At the r²SCAN level, LaCu$_{2}$ (P6/mmm, No. 191) shows a mean net atomic charge of La from Bader analysis of 1.42 e and a mean net atomic charge of Cu from Bader analysis of -0.71 e.
At the r²SCAN level, BaYPd$_{2}$Al$_{4}$ (Amm2, No. 38) shows a mean net atomic charge of Ba from Bader analysis of 1.11 e, a mean net atomic charge of Y from Bader analysis of 1.64 e, a mean net atomic charge of Pd from Bader analysis of -3.07 e and a mean net atomic charge of Al from Bader analysis of 0.85 e.